Simulation summary

[RPBE on r2SCAN geometries] orthorhombic titanium monosilicide [Pnma], vacancy-assisted iron migration, replacing titanium, paired with a titanium vacancy, with b < c < a (remark: the same calculation in r2SCAN missed its lab check): activation energy of diffusion at a fixed vacancy concentration = 2.69 eV
[r2SCAN ΔSCF on r2SCAN+rVV10 geometries] bare In0.5Ga0.5As(110), Cl atom (in Cl5Si2; bonded to Si; one of 5 alike) of reacted Si2Cl6 (split into Cl5Si2 (on As) and Cl (on Ga)), coverage 0.69 per nm² (remark: not checked against measurements; the alloy is an ordered stand-in; other products may be lower): Cl 2p3/2 BE shift (reference: Cl attached to Si in Si2Cl6 vapor) = -1.30 eV, Cl 2p3/2 binding-energy shift excluding final-state relaxation, relative to Cl bound to Si in gaseous Si2Cl6 = -0.01 eV, final-state effect on the Cl 2p3/2 core-electron binding energy shift from Cl bonded to Si in gaseous Si2Cl6 = -1.29 eV
[optB88-vdW//rev-vdW-DF2] CH3OH adsorbed on Ru(0001) precovered with 0.6 cymene per nm², 1.59 nm² cell, cymene: p-cymene (remark: the same calculation in rev-vdW-DF2 missed its lab check on clean surfaces): ΔE_ads (negative for stable adsorption) = -0.72 eV
[RPBE at r2SCAN's lattice] 4H-carborundum, complex of a substitutional magnesium impurity at the silicon site and a substitutional phosphorus impurity at the carbon site, 4H polytype, charge +1, nearly C3v symmetry, local vibrational mode: the highest of 3, mostly of atoms other than the defect's Mg, 2-fold degenerate, in a phonon gap (remark: its lab check passed, but had no case like this; the ground state's spin is unsure): harmonic frequency calculated in the 96-atom host supercell with one k-point = 703 cm⁻¹
[r2SCAN+rVV10//rev-vdW-DF2] the reaction Co(iPr-dad)2* → Co(iPr-dad)* + iPr-dad* on Co/Si-terminated CoSi(100) precovered with 15.4 Si per nm², 1.56 nm² cell, iPr-dad: 1,4-diisopropyl-1,4-diazabutadiene (remark: the same calculation in rev-vdW-DF2 missed its lab check on clean surfaces' barriers; the barrier may be far too high, as the path may not begin at the reactant's lowest pose; the surface itself rearranges; the energy of spin polarization is rev-vdW-DF2's; the layer is metastable; only an estimate, as no saddle converged; the slab's lower magnetic state isn't used): TS energy vs. gas-phase reactant = -1.45 eV
[r²SCAN] H diffusion along the coincidence interface of Mo(110) with bcc Ta(110), 9:8 surface unit cells, twist angle 19.5°, in-plane strain in Ta of 1.1% and 1.1% (remark: this method missed its lab check; an idealized interface; the defect probably lies lower away from the interface; an atom of the conductor has entered the other material): energy barrier for interstitial hydrogen migration parallel to [-111] = 0.32 eV, energy barrier for interstitial hydrogen migration parallel to [1-12] = 0.32 eV
[r²SCAN] Cl on O's site in amorphous Ga-Zn oxide (Ga:Zn = 1:5), mean over sites (remark: a learned potential made the glass; not checked against measurements): energy of reaction of ½Cl2 with the oxygen vacancy of charge 0 to give a filled site of charge +1 (Fermi level at the bottom of the conduction band, negative if energetically favourable) = -2.35 eV, energy of reaction of ½Cl2 with the oxygen vacancy of charge +2 to give a filled site of charge +1 (Fermi level at the bottom of the conduction band, negative if energetically favourable) = -2.75 eV
[RPBE//rev-vdW-DF2] Ir(hfac)(CO)2 adsorbed on Ir(211) precovered with 1.1 hfac per nm², 1.82 nm² cell, hfac: hexafluoroacetylacetonate (remark: the same calculation in rev-vdW-DF2 missed its lab check on clean surfaces): ΔE_ads (negative for stable adsorption) = -0.91 eV
[ωB97X-D3(BJ)] gaseous Al(OH)2Cl: electric dipole moment = 1.82 D
[r2SCAN+rVV10 on rev-vdW-DF2 geometries] adsorbate-free rutile-type TiO2(110), ordered monolayer of the alcohol C4H10O (R-OH → RO* + H*, R = butyl, H* on a surface anion), molecular coverage 2.61 nm⁻², 1 per periodic cell (remark: not checked against measurements; sensitive to the slab's thickness): reaction energy per molecule relative to the uncoated surface and gas-phase molecules (negative = favorable) = -1.61 eV
[LAK on r2SCAN geometries] a-InGaO (In:Ga = 2:1), O atom (bonded to 3 In and 1 Ga; 3.65 Å from the defect) at interstitial H (charge -1; as H on metal; nearest metals In at 1.8 Å, In at 2.0 Å, Ga at 2.4 Å, Ga at 3.3 Å and Ga at 3.6 Å) (remark: such values missed their lab check; a learned potential made the glass; usually not the lowest form at this charge): oxygen-17 quadrupolar coupling C_Q = -0.86 MHz
[optB88-vdW//rev-vdW-DF2] the reaction Rh(acac)(cod)* + O* → Rh(acac)* + cyclo[CH(O)CH2CH2CHCHCH2CH2CH]* on Rh(211) precovered with 7.9 O per nm², 1.78 nm² cell, acac: acetylacetonate, cod: 1,5-cyclooctadiene (remark: the same calculation in rev-vdW-DF2 missed its lab check on clean surfaces' barriers; the surface itself rearranges; the layer rearranges into a higher form than its reference, and a lower one may exist; the barrier may be too high, as the path starts above the reactants' lowest state; the barrier may be too low, as DFT didn't follow the whole path; a lower path may have been missed; DFT didn't follow the whole path): activation energy relative to the separately adsorbed reactants = 3.26 eV
[HSE06] HfZrO4 [Pc], La on Zr's site next to Sr on Hf's site, polar orthorhombic phase, Hf and Zr in alternate (001) planes, charge 0, spin 1/2, about C1 symmetry, nucleus: O with 2 Zr at 2.14 to 2.20 Å, 1 Hf at 2.23 Å and 1 O at 2.26 Å, with the most spin (remark: the defect's images may have set the spin's place): principal component of A(¹⁷O) with the smallest absolute value = 24.8 MHz, ¹⁷O HFC principal value Aii (second largest in magnitude) = 26.0 MHz, largest-magnitude principal value of the ¹⁷O hyperfine tensor = -227 MHz, core contribution to the ¹⁷O Fermi contact term = 72.7 MHz
[B3LYP-D4/C-PCM] GaCl2(H2O)–NHGa(OH)2(H2O) molecule in water, unreacted, with the bond to be attacked shown as a dash: Ga–N distance to the leaving group = 1.967 Å
[r2SCAN ΔSCF on r2SCAN+rVV10 geometries] clean InP(110) slab, surface In atom (bonded to 3 P, and to O of the adsorbate; 2.6 Å below the adsorbate-free surface's top heavy atom) beside reacted RuO4 (split into O3Ru (on In and P) and O (on In and P)), surface coverage 0.68 nm⁻² (remark: its lab check passed, but had no case like this; its calibration, in a metal, may not carry over; other products may be lower): In 3d5/2 core ionization energy (relative to the vacuum level of the surface with no adsorbate, calibrated using one experimental peak) = 449.46 eV
[HSE06] aluminium nitride, complex of a substitutional hafnium impurity at the aluminum site and a hydrogen interstitial defect, charge -1, spin 1/2, about C1 symmetry, nucleus: Al with 4 N at 1.87 to 1.90 Å, 5.25 Å from the atom with the most spin (remark: rough, as it's sensitive to the k-mesh; the isotropic part lacks core polarization): smallest-magnitude principal value of the ²⁷Al hyperfine tensor = 30.6 MHz, intermediate-magnitude principal value of the ²⁷Al hyperfine tensor = 30.6 MHz, largest-magnitude principal value of the ²⁷Al hyperfine tensor = 34.2 MHz